Simulation summary

With LDA, we obtain for Pd4Cu3Sn2 [C2/m, monoclinic] a DOS near EF (about ±0.4 eV) of 0.322 states/eV per atom. Calculations on the YAu2Ga2(1 0 0) surface [I4/mmm, tetragonal] (6.0 Å film) with r2SCAN+SOC yield a DOS near EF (about ±0.2 eV) of 0.598 states/eV per atom. Calculations on the Cu2HfS3(0 1 0) surface [P21/m, monoclinic] (9.1 Å film) with SevenNet-l3i5 (machine-learned potential) yield a specific surface energy of 0.51 J/m². Calculations on a Ge_Ga center (site 2 of 2) in Ga2AlB2P5 [Cm, monoclinic] (1 in 10) with PET-OMat-S (machine-learned potential) yield a substitutional energy of 0.95 eV. With r2SCAN+rVV10+SOC, we obtain for a neutral C_i center in RuAl12 [Im-3, cubic] (26-atom cell) a DOS near EF (about ±0.4 eV) of 0.301 states/eV per atom. With DSH, we obtain for a Rh_Ga center (site 2 of 2) in monoclinic Ga2S3 [Cc, monoclinic] (1 in 12) a calculated E_gap (HOMO-LUMO) of 1.603 eV, a net spin magnetization integrated over the cell of 2 Bohr magnetons and a largest on-site spin moment of 1.305 Bohr magnetons. With HSE06+D3(BJ), we obtain for a Hg_In center (site 1 of 4) in In4Ga4Se7Te [Pm, monoclinic] (1 in 8) (remark: doubtful: it includes the strain energy of another functional's geometry) a substitutional energy of 1.44 eV. Calculations on a neutral Mn_Sr center in SrB2MnO6 [R-3, rhombohedral] (40-atom cell) with HISS yield a calculated largest Eg near the Fermi energy of 3.584 eV, a calculated E_gap (HOMO-LUMO) of 3.584 eV, a net spin magnetization integrated over the cell of 17 Bohr magnetons and a largest on-site spin moment of 4.665 Bohr magnetons. Calculations on the Sc5Co2(0 0 1) surface [C2/c, monoclinic] (9.5 Å film) with HSE06 yield a work function Φ of 3.26 eV. With LDA, we obtain for the (100) surface of In4GaAs5 [I-4] (19.0 Å film) an EA of 4.07 eV. With vdW-DF-cx, we obtain for a neutral Y_Ag center in YAgSnTe3 [P21/m, monoclinic] (24-atom cell, from the pure elements) (remark: doubtful: it includes the strain energy of another functional's geometry) a formation energy E_f of -1.31 eV. With WC, we obtain for the Sc2TeSe(11-20) surface [P-6m2, hexagonal] (5.8 Å film) a work function Φ of 3.05 eV. With HSE06, we obtain for the Sc4FeGa3(1 1 0) surface [P4/mmm, tetragonal] (9.1 Å film) a DOS near EF (about ±0.2 eV) of 0.377 states/eV per atom, an electron spin polarization in an energy window around EF of 8.94 % and a largest on-site spin moment of 2.997 Bohr magnetons. With SevenNet-0+D3(BJ) (machine-learned potential), we obtain for Cs substituting for K in KBrF4 [I4/mcm] (1 in 4) (remark: doubtful: it relaxed to a cell whose proportions differ from the given one's by over 8%) a substitutional energy of 0.10 eV. Calculations on SrMgPt2Sn [I-4m2, tetragonal] with PET-MAD-S 1.6 (machine-learned potential) yield a cell volume per atom of 22.3 Å^3/atom. Calculations on the MoIr5Al4(1 0 1) surface [P4/mmm, tetragonal] (11.4 Å film) with r2SCAN yield a specific surface energy of 2.90 J/m².